TiN [No. 225], Al diffusion by exchange with a vacancy, N-substitutional, in a pair with V_N, rich limits at Δμi = 0 or zero vacancy formation energy, whichever is reached first, without other compounds by optB86b-vdW on r2SCAN geometries (remark: the same calculation in r2SCAN missed its lab check; diffusion in real samples may be far faster) → Q with thermal equilibrium vacancies (Ti-rich limit) 2.02 eV, Q with thermal equilibrium vacancies (N-rich limit) 4.54 eV
amorphous Al2O3 surface bearing 7.2 OH groups per nm², reaction butanal → butanal* (bound by its C and its O), 1.11 nm² surface unit cell by optB88-vdW//r2SCAN+rVV10 (remark: r2SCAN+rVV10 missed its lab check on barriers; one patch of a glass that a learned potential made; the slab has a lower form) → apparent activation energy relative to the separated reactants -0.65 eV
Sc/Ta co-substituted Pca2₁ Hf0.5Zr0.5O2 (Sc on 3.12% of cation sites, Ta on 3.12% of cation sites), unstressed, disorder represented by a single Hf15Zr15ScTaO64 quasirandom cell by DFT-HSE06 (remark: not checked against measurements) → calculated band gap Eg (counting any defect levels) 5.38 eV
CH3OH(ads) → CH3O(ads) + H(ads) on Ir(111) at a F precoverage of 13.6 nm⁻², 1.03 nm² surface supercell by harmonic transition-state theory on r2SCAN+rVV10//rev-vdW-DF2 (remark: the same calculation in rev-vdW-DF2 missed its lab check on clean surfaces' barriers) → log10 of the forward rate constant in s⁻¹ at 200 °C -4.7, log10 of the forward rate constant in s⁻¹ at 300 °C -1.5, log10 of the forward rate constant in s⁻¹ at 400 °C 0.8, 300 °C reverse rate constant per site at unit coverages, log10(k/s⁻¹) 8.4
fluorinated bixbyite Y2O3(111), with 3.1 F per nm², reaction YCl2* + F* + SiCl4(g) → YCl3* + SiFCl3(g) at a top Y atom (originally bonded to 3 O and 3 F), 1.94 nm² cell by r2SCAN+rVV10 (remark: not checked against measurements; a state may be metastable) → reaction energy of the ligand's uptake -0.43 eV
CH3CH(CH)CH3* → CH3CH(C)CH3* + H* on Al/Co-terminated CoAl(110) by harmonic transition-state theory on rev-vdW-DF2 (remark: this method missed its lab check on barriers) → log10 of the forward rate constant in s⁻¹ at 200 °C 13.0, log10 of the forward rate constant in s⁻¹ at 300 °C 13.0, log10 of the forward rate constant in s⁻¹ at 400 °C 13.0, 300 °C reverse rate constant per site at unit coverages, log10(k/s⁻¹) 5.9
Al2O3 on GaN(0001), O atom (bonded to 1 Al at 1.78 Å and 1 Ga at 1.85 Å with an angle of 121°; 0.9 Å into the amorphous Al2O3 from the interface at the Ga face (0001) of GaN) in a stack by PBEsol ΔSCF on HSE06 geometries (remark: atoms' shifts narrowly missed their lab check; one small model of the interface; the glass has partly ordered) → ΔEB(O 1s) referenced to the average line position inside the a-Al2O3 layer -1.41 eV, initial-state component of the oxygen 1s chemical shift from the mean peak position inside the amorphous Al2O3 -0.53 eV, ΔBE(O 1s) from final-state screening (vs. a-Al2O3 interior average) -0.88 eV
YBr + O⁺ dissociation channel of isolated YOBr⁺ by ωB97M-V//ωB97X-D3(BJ) (remark: not checked against measurements) → dissociation energy at 0 K 11.54 eV
Cu [No. 225], Cl–vacancy complex, Cl neighboring 12 Cu, incl. vacancy formation, μ_Cl from Cl2(g) by DFT-r2SCAN (remark: not checked against measurements) → dissolution energy neglecting zero-point vibrations 1.65 eV, dissolution energy including zero-point vibrational energy 1.65 eV
gas-phase dissociation BCl2(StBu)⁺ → BCl2 + StBu⁺ (rearranged) by ωB97M-V//ωB97X-D3(BJ) (remark: not checked against measurements) → dissociation energy at 0 K 1.66 eV
La/Nb co-substituted Pca2₁ HfO2 (La on 12.5% of cation sites, Nb on 12.5% of cation sites), unstressed, disorder represented by a single Hf24La4Nb4O64 quasirandom cell by r2SCAN+rVV10 → Z*(La), mean 4.32 e, Z*(Hf), mean 5.27 e, Z*(Nb), mean 6.20 e, Z*(O), mean -2.63 e
InGaZnO4 in a low-density amorphous state at 5.24 g/cm³, In atom (bonded to 6 O at 2.08 to 2.63 Å), quenched structure 1, no defects by HSE06 on r2SCAN geometries (remark: such values missed their lab check, which had only other elements; a learned potential made the glass; the sign means little, as η is near 1) → ¹¹⁵In NQCC (C_Q) 219 MHz
HfZrO4 [Pc], Sr on Hf's site, polar orthorhombic phase, Hf and Zr in alternate (001) planes, charge -2 by DFT-r2SCAN → ⟨q_Bader⟩ over 2 O atoms at 2.3 Å from the defect centre -1.32 e, ⟨q_Bader⟩ over 2 O atoms at 2.4 Å from the defect centre -1.31 e, ⟨q_Bader⟩ over 3 O atoms at 2.5 Å from the defect centre -1.34 e, Bader effective charge of an individual O atom at a distance of 3.1 Å from the defect center -1.34 e, ⟨q_Bader⟩ over 4 Zr atoms at 3.5 Å from the defect centre 2.66 e, Bader effective charge of an individual O atom at a distance of 3.5 Å from the defect center -1.33 e
dissociation of adsorbed NiI into adsorbed Ni and I on Si-terminated NiSi2(111) by rev-vdW-DF2 → TS Ni···I distance (bond cleavage) 4.40 Å, ν_imag of the transition state (magnitude, slab frozen) 43 cm-1, net Bader charge on the adsorbate in the activated complex -0.62 e, ΔZPE‡ (forward) 0.00 eV
wurtzite ZnO, As on the O site (As_O), charge +1, spin 1, about C1 symmetry, nucleus: As with 4 Zn at 2.35 to 2.47 Å, part of the defect and with the most spin by PBEsol on HSE06 geometries → ⁷⁵As nuclear quadrupole coupling constant -238 MHz, spin density integrated over the atom's Voronoi cell 0.925 electrons
amorphous In-Zn oxide (In:Zn = 1:2), In atom (neighbours O at 2.06, 2.13, 2.18, 2.32 and 2.43 Å; nearest metal In at 3.18 Å; 6.34 Å from the defect) at an O vacancy (charge +1; the missing O was bonded to 1 In and 3 Zn; nearest metals Zn at 1.7 Å, In at 1.8 Å, Zn at 2.2 Å, Zn at 2.7 Å and In at 3.2 Å) by HSE06 on r2SCAN geometries (remark: a learned potential made the glass; it may ionize in a larger cell; this form is never the stable one in HSE06) → s-channel spin population in the atom's projector augmented-wave sphere 0.002 electrons, on-site p spin magnetisation within the PAW radius 0.000 electrons, d contribution to the atomic spin moment inside the PAW sphere 0.000 electrons
amorphous In-Ga-Zn-O (In:Ga:Zn = 2:3:1), O atom (neighbours Ga at 1.87 Å (which has 5 O), Ga at 1.87 Å (4 O), In at 2.14 Å (6 O); 2.33 Å from the defect) at interstitial H (charge -1; as H on metal; nearest metals In at 1.8 Å, Ga at 1.8 Å, Zn at 2.8 Å, Ga at 3.0 Å and In at 3.1 Å) by HSE06 on r2SCAN geometries (remark: such values missed their lab check; a learned potential made the glass; usually not the lowest form at this charge) → ¹⁷O quadrupolar coupling constant C_Q 6.72 MHz, quadrupolar asymmetry parameter ηQ 0.20
NH3 adsorbed on Br-terminated Si(100)-(2×1) with one Br per dimer atom, adsorbed without dissociation, 0.85/nm² by ωB97M-V//r2SCAN+rVV10 (remark: not checked against measurements) → adsorption energy E_ads (negative = exothermic) -0.19 eV
N-adsorbed PtSi(011) (Si termination, axis order b < a < c), 1.58 nm² surface supercell by rev-vdW-DF2 (remark: the surface itself rearranges; may be far too high, as forms that rebuild the surface were set aside) → work function of the adsorbate-covered surface at 0.6 per nm² 5.26 eV, mean net charge per adsorbate from Bader analysis, coverage 0.6 per nm² -1.92 e
anatase TiO2:Al,P (1 Al and 1 P at Ti sites, 8-formula-unit cell), energetically preferred among sampled configurations, mechanically free, P1 structure, axes a ≤ b of the anatase parent cell by PBEsol on r2SCAN+rVV10 geometries (remark: not checked against measurements) → average Born effective charge of Ti along the a axis 6.04 e, mean Born effective charge Z*bb of Ti 5.47 e, average Born effective charge of Ti along the c axis 5.13 e, average Born effective charge of Al along the a axis 3.78 e, mean Born effective charge Z*bb of Al 3.39 e, average Born effective charge of Al along the c axis 3.26 e
gas-phase dissociation AlMe2(NSi2H6) → AlMe(NSi2H6) + CH3 by ωB97M-V//ωB97X-D3(BJ) (remark: not checked against measurements) → bond dissociation energy (BDE) at 0 K 3.68 eV
zinc blende GaN with Ge on 12.5% of the cation sites and compensating vacancies on 4.17% of the cation sites, stress-free, one quasi-random Ga40Ge6N48 cell by HSE06 on r2SCAN+rVV10 geometries (remark: this method missed its lab check) → calculated band gap Eg (counting any defect levels) 2.20 eV
C [Fd-3m], Nb on C's site, charge -1, 2 unpaired electrons, no free-carrier scattering, 1e20 defects/cm³ by r2SCAN + T-matrix and Boltzmann transport (remark: this method missed its lab check on dopants that give free carriers; leaves out scattering by the defect's spin or reorientation) → loss of lattice thermal conductivity (LTC) at 300 K 80 %, increase in inverse thermal conductivity at 300 K 1.7 m K/kW
AlH2Br adsorbed on Al-terminated γ-TiAl(110) by RPBE//rev-vdW-DF2 (remark: the same calculation in rev-vdW-DF2 missed its lab check; a bond is so stretched that an adsorbate may be little more than its pieces) → E_ads (negative if bound) -1.61 eV, E_form (ref. Al(s), HBr(g), H2(g)) -1.82 eV
gaseous AlH2(OH2), name: aquadihydridoaluminium by ωB97X-D3(BJ) → zero-point vibrational energy (ZPVE) 1.011 eV, lowest harmonic vibrational wavenumber 132 cm-1, highest harmonic frequency 3902 cm-1
TaAl3 [No. 139], D022 structure, in shear on (010) along [100], other stresses relaxed by RPBE (remark: the same calculation in r2SCAN missed its lab check) → theoretical shear strength at the first true-stress peak 20.9 GPa
ZrSi2 [No. 63], random distribution of silicon vacancies, defect-to-lattice-site ratio 5.9:100, corresponding to 9% of the silicon positions by DFT-PBEsol → atomic RMSD from ideal lattice sites 0.09 Å, largest principal strain against the perfect crystal at equal volume (in any cell, uncertain by up to 2 points) 0.6 %
HfO2 with the monoclinic P21/c structure and 6.25% cationic substitution by Ce, film constrained in plane to the (111) net of the polar phase, biaxially strained by +1%, own lowest-energy orientation, alloy modeled by one Hf30Ce2O64 SQS by r2SCAN+rVV10 (remark: the monoclinic phase is strongly distorted) → mean atomic charge of Ce from Bader analysis 2.42 e, mean atomic charge of Hf from Bader analysis 2.73 e, mean atomic charge of O from Bader analysis -1.36 e
TaN [No. 187], random distribution of nitrogen vacancies, defect-to-lattice-site ratio 2.9:100, corresponding to 6% of the nitrogen positions by DFT-PBEsol → shortest N–N distance 2.86 Å, shortest N–Ta distance 2.19 Å, shortest Ta–Ta distance 2.85 Å
the aqueous cleavage of the Ge-H bond of GeH(GeH3)2-H (a cluster model of germanium) by F⁻ with NH4⁺, 3 further explicit waters, etchant at 1 mol/L, its parts already together, direct path with no adduct by ωB97M-V/C-PCM//B3LYP-D4 (remark: this method missed its lab check) → G_rel of the reactant complex (RC) at 25 °C, with the infinitely separated reactants set to zero 47.6 kJ mol⁻¹, transition-state Gibbs energy with respect to the separated reactants at 25 °C (Ge-F bond forming, Ge-H bond breaking, hydrogen transfer) 163.6 kJ mol⁻¹, G_rel of the product complex (25 °C, reference: infinitely separated reactants) 41.4 kJ mol⁻¹
CH3CH2C on Ru(0001) by optB88-vdW//rev-vdW-DF2 (remark: the same calculation in rev-vdW-DF2 missed its lab check) → formation energy referenced to gas-phase CH4 and H2 1.35 eV
Ta [No. 229], coherent twin boundary with (112) as the twin plane, after shear displacement parallel to the boundary plane, starting from the ideal structure by DFT-r2SCAN (remark: not checked against measurements) → fault energy per unit area 255 mJ/m²